Within HSE06, interstitial H in GaAlSb2 [P-4m2] (an ordered alloy) is found to have a H–Sb nearest-neighbour bond length for charge +1 of 1.76 Å and a H–Al nearest-neighbour bond length for charge -1 of 1.83 Å.